DFT results

## Zr4In5Ga2 in P2/m
r2SCAN results
interband ε_2 at 3 eV: 18
interband ε_2 at 5 eV: 13

## Pd2Sr in P6_3/mmc
r2SCAN results
interband ε_2 at 0.5 eV: 18
interband ε_2 at 0.75 eV: 26
interband ε_2 at 1 eV: 30
interband ε_2 at 1.25 eV: 38
interband ε_2 at 1.5 eV: 25
interband ε_2 at 2 eV: 18

## ordered ThSb0.8As0.2 in R-3m
r²SCAN+rVV10 results
interband ε_2 at 3 eV: 13
interband ε_2 at 5 eV: 6.7

## body-centered cubic aluminum
r2SCAN results
interband ε_2 at 0.5 eV: 17
interband ε_2 at 0.75 eV: 21
interband ε_2 at 1 eV: 123
interband ε_2 at 1.25 eV: 51
interband ε_2 at 1.5 eV: 25
interband ε_2 at 2 eV: 10